Task: estimate the RPBE result for the fcc Rh(001) / fcc Ir(001) junction (listed from the bottom up, strained by up to 0.6%, close-packed rows parallel) (remark: the same calculation in r2SCAN missed its lab check; an idealized interface).
Answer: work of adhesion between bottom Rh and top Ir 4.88 J/m²

Task: estimate the rev-vdW-DF2 result for the hcp Ru(0001) / one sheet of h-BN / hcp Ru(0001) junction (listed from the bottom up, matched at 13:16:13 surface cells, strained by up to 1.4%, each crystal's close-packed rows turned from the last one's by 14° then 14°, taking the sheet's zigzag rows) (remark: the same calculation in r2SCAN missed its lab check; an idealized interface; a layer is distorted or partly rebuilt).
Answer: work of adhesion (between the h-BN and the upper Ru) 0.89 J/m²

Q: What does RPBE give for the rock-salt TiN(001) / L12 Al3Sc(111) junction (listed from the bottom up, matched at 10:3 surface cells, strained by up to 1.8%, close-packed rows parallel) (remark: the same calculation in r2SCAN missed its lab check; an idealized interface)?
A: The work of adhesion W_ad of the TiN (lower)/Al3Sc (upper) interface is 0.86 J/m².

Task: estimate the DFT-r2SCAN result for the fcc Cu(111) / P63/mmc Al3Ir(11-20) junction (listed from the bottom up, matched at 21:2 surface cells, strained by up to 2.6%, close-packed rows parallel) (remark: this method missed its lab check; an idealized interface).
Answer: interfacial work of adhesion, Al3Ir overlayer on Cu 2.55 J/m²

Q: What does RPBE give for CsCl-structure RuAl(110) / 7-plane N-terminated rock-salt TaN(111) / CsCl-structure RuAl(110) (listed from the bottom up, matched at 8:12:8 surface cells, strained by up to 3%, each crystal's close-packed rows turned from the last one's by 7° then 7°) (remark: the same calculation in r2SCAN missed its lab check; an idealized interface; a layer is distorted or partly rebuilt)?
A: The W_ad between TaN and the overlying RuAl is 1.04 J/m².

Q: What does DFT-PBEsol give for the hcp Ti(0001) / fcc Ir(111) junction (listed from the bottom up, matched at 13:16 surface cells, strained by up to 1.4%, each crystal's close-packed rows turned from the last one's by 14°) (remark: the same calculation in r2SCAN missed its lab check; an idealized interface)?
A: The work of adhesion between bottom Ti and top Ir is 5.81 J/m².

Q: What does DFT-r2SCAN give for the junction of two (111)-oriented face-centered cubic iridium crystals separated by 7 atomic planes of (110)-oriented body-centered cubic molybdenum (listed from the bottom up, matched at 15:14:15 surface cells, strained by up to 1.4%, each crystal's close-packed rows turned from the last one's by 11° then 11°, the two leads aligned) (remark: this method missed its lab check; an idealized interface)?
A: The adhesion energy per unit area between the Mo and the upper Ir is 5.20 J/m².

Task: estimate the RPBE result for the fcc Cu(111) / Al3W-terminated P6322 Al5W(10-10) junction (listed from the bottom up, matched at 8:1 surface cells, strained by up to 1.9%, each crystal's close-packed rows turned from the last one's by 8°) (remark: the same calculation in r2SCAN missed its lab check; an idealized interface).
Answer: interfacial work of adhesion, Al5W overlayer on Cu 2.23 J/m²

Task: estimate the DFT-r2SCAN result for the contact between the (0001) faces of hexagonal close-packed rhenium and hexagonal close-packed ruthenium (listed from the bottom up, strained by up to 1%, close-packed rows parallel) (remark: this method missed its lab check; an idealized interface).
Answer: work of adhesion between bottom Re and top Ru 5.93 J/m²

Task: estimate the RPBE result for the fcc Cu(111) / Mo-terminated W5Si3-type Mo5Si3(110) junction (listed from the bottom up, matched at 12:2 surface cells, strained by up to 1.9%, close-packed rows parallel) (remark: the same calculation in r2SCAN missed its lab check; an idealized interface).
Answer: interfacial work of adhesion, Mo5Si3 overlayer on Cu 2.72 J/m²

Q: What does DFT-PBEsol give for an hcp Ru(0001) – MnP-type NiSi(010) heterointerface (listed from the bottom up, matched at 13:3 surface cells, strained by up to 2.8%, each crystal's close-packed rows turned from the last one's by 3°) (remark: the same calculation in r2SCAN missed its lab check; an idealized interface; a lower structure may exist)?
A: The interfacial work of adhesion, NiSi overlayer on Ru is 4.57 J/m².

Q: What does DFT-r2SCAN give for the CsCl-type IrAl(110) / 4 atomic planes of bcc Ta(110) / CsCl-type IrAl(110) junction (listed from the bottom up, matched at 4:6:4 surface cells, strained by up to 3.1%, each crystal's close-packed rows turned from the last one's by 16° then 16°) (remark: this method missed its lab check; an idealized interface)?
A: The work of adhesion per unit area between tantalum and the upper IrAl crystal is 4.27 J/m².

Task: estimate the RPBE result for the bcc W(110)/N-terminated rocksalt TiN(111)/bcc W(110) heterostructure with a TiN thickness of 3 atomic planes (listed from the bottom up, matched at 10:9:10 surface cells, strained by up to 1.3%, close-packed rows parallel) (remark: the same calculation in r2SCAN missed its lab check; an idealized interface).
Answer: adhesion energy between the TiN and the upper W 3.23 J/m²

Task: estimate the DFT-r2SCAN result for the L10 TiAl(101) / 4 atomic planes of hcp Ru(0001) / L10 TiAl(101) junction (listed from the bottom up, matched at 2:4:2 surface cells, strained by up to 2.7%, close-packed rows parallel, the two leads aligned) (remark: this method missed its lab check; an idealized interface).
Answer: work of adhesion per unit area between ruthenium and the upper TiAl crystal 4.95 J/m²

Q: What does RPBE give for Ru(hcp)(0001) / TaN(NaCl-type)(111), 7 atomic planes, Ta-terminated / Ru(hcp)(0001) (listed from the bottom up, matched at 4:3:4 surface cells, strained by up to 0.3%, each crystal's close-packed rows turned from the last one's by 30° then 30°) (remark: the same calculation in r2SCAN missed its lab check; an idealized interface)?
A: The adhesion energy between the TaN and the upper Ru is 5.08 J/m².

Q: What does RPBE give for the fcc Ir(111) / 1 atomic plane of hcp Ru(0001) / fcc Ir(111) junction (listed from the bottom up, strained by up to 0.4%, close-packed rows parallel, the two leads twinned) (remark: the same calculation in r2SCAN missed its lab check; an idealized interface)?
A: The adhesion energy per unit area between the Ru and the upper Ir is 4.82 J/m².

Task: estimate the DFT-PBEsol result for the hcp Ru(0001)/fcc Rh(111) interface (the lowest in energy of 3 small samples, listed from the bottom up, strained by up to 0.3%, close-packed rows parallel, with about 50% of the atoms exchanged at random between the two interfacial planes) (remark: the same calculation in r2SCAN missed its lab check; the mixing is imposed, and needn't be stable).
Answer: work of adhesion between Ru (bottom) and Rh (top), including the demixing energy 5.49 J/m²

Task: estimate the RPBE result for Ru(hcp)(0001) / TiN(NaCl-type)(111), 7 atomic planes, Ti-terminated / Ru(hcp)(0001) (listed from the bottom up, matched at 9:7:9 surface cells, strained by up to 1.6%, each crystal's close-packed rows turned from the last one's by 19° then 19°) (remark: the same calculation in r2SCAN missed its lab check; an idealized interface).
Answer: adhesion energy between the TiN and the upper Ru 4.38 J/m²

Task: estimate the RPBE result for the Ti-terminated C49 TiSi2(010) / 7 atomic planes of N-terminated rock-salt TiN(111) / Ti-terminated C49 TiSi2(010) junction (listed from the bottom up, matched at 3:5:3 surface cells, strained by up to 2.2%, close-packed rows parallel) (remark: the same calculation in r2SCAN missed its lab check; an idealized interface; a lower structure may exist).
Answer: W_ad between TiN and the overlying TiSi2 2.77 J/m²

Task: estimate the RPBE result for the coincidence interface of Si-terminated CoSi2(111) with Ta-terminated WC-type TaN(0001) (matched at 7:12 surface cells, rotated by 10.9°, TaN strained by -2.2% and -2.2%) (remark: the same calculation in r2SCAN missed its lab check; an idealized interface).
Answer: adhesion energy 3.29 J/m²

Q: What does DFT-r2SCAN give for the CsCl-type RuAl(110) / C54 TiSi2(001) junction (listed from the bottom up, matched at 8:5 surface cells, strained by up to 1.1%, each crystal's close-packed rows turned from the last one's by 24°, with a the shortest axis and c the longest) (remark: this method missed its lab check; an idealized interface; it has moments that may be an artifact)?
A: The work of adhesion W_ad of the RuAl (lower)/TiSi2 (upper) interface is 4.06 J/m².

Q: What does DFT-PBEsol give for the fcc copper (111) junction with a 4-atomic-plane rock-salt TiN(001) liner (listed from the bottom up, matched at 5:3:5 surface cells, strained by up to 2.3%, each crystal's close-packed rows turned from the last one's by 14° then 14°, the two leads twinned) (remark: the same calculation in r2SCAN missed its lab check; an idealized interface)?
A: The adhesion energy between the TiN and the upper Cu is 1.46 J/m².

Q: What does DFT-PBEsol give for the W (bcc)–VSi2 (C40) heterojunction with (110)/(0001) interface planes (listed from the bottom up, matched at 10:4 surface cells, strained by up to 0.5%, each crystal's close-packed rows turned from the last one's by 4°) (remark: the same calculation in r2SCAN missed its lab check; an idealized interface)?
A: The interfacial work of adhesion, VSi2 overlayer on W is 4.91 J/m².

Task: estimate the RPBE result for the coincidence interface of Rh(111) with Al-terminated α-Al2O3(0001) (matched at 3:1 surface cells, rotated by 30°, Al2O3 strained by -2.2% and -2.2%) (remark: the same calculation in r2SCAN missed its lab check; an idealized interface).
Answer: adhesion energy 0.71 J/m²

Q: What does DFT-PBEsol give for the bcc W(110)/Ta-terminated rocksalt TaN(111)/bcc W(110) heterostructure with a TaN thickness of 7 atomic planes (listed from the bottom up, matched at 6:5:6 surface cells, strained by up to 1.3%, each crystal's close-packed rows turned from the last one's by 19° then 19°) (remark: the same calculation in r2SCAN missed its lab check; an idealized interface)?
A: The adhesion energy between the TaN and the upper W is 5.66 J/m².

Task: estimate the RPBE result for the hcp Ru(0001) / 4 atomic planes of bcc Ta(110) / fcc Rh(111) junction (listed from the bottom up, matched at 11:9:11 surface cells, strained by up to 0.3%, each crystal's close-packed rows turned from the last one's by 5° then 5°) (remark: the same calculation in r2SCAN missed its lab check; an idealized interface).
Answer: work of adhesion (between the lower Ru and the Ta) 4.60 J/m² and adhesion energy per unit area between the Ta and the upper Rh 4.79 J/m²

Q: What does RPBE give for the bcc W(110) / L12 Al3Sc(111) junction (listed from the bottom up, matched at 12:3 surface cells, strained by up to 2.6%, close-packed rows parallel) (remark: the same calculation in r2SCAN missed its lab check; an idealized interface)?
A: The interfacial work of adhesion, Al3Sc overlayer on W is 3.47 J/m².

Q: What does DFT-PBEsol give for the Os2Al3-type Ru2Al3(110) / 4 atomic planes of hcp Ru(0001) / Os2Al3-type Ru2Al3(110) junction (listed from the bottom up, matched at 3:15:3 surface cells, strained by up to 2.3%, each crystal's close-packed rows turned from the last one's by 25° then 25°) (remark: the same calculation in r2SCAN missed its lab check; an idealized interface)?
A: The work of adhesion per unit area between ruthenium and the upper Ru2Al3 crystal is 4.25 J/m².

Q: What does DFT-PBEsol give for the bcc W(110) / Rh2Si-terminated MnP-type RhSi(101) junction (listed from the bottom up, matched at 11:3 surface cells, strained by up to 2.2%, each crystal's close-packed rows turned from the last one's by 4°) (remark: the same calculation in r2SCAN missed its lab check; an idealized interface)?
A: The interfacial work of adhesion, RhSi overlayer on W is 4.20 J/m².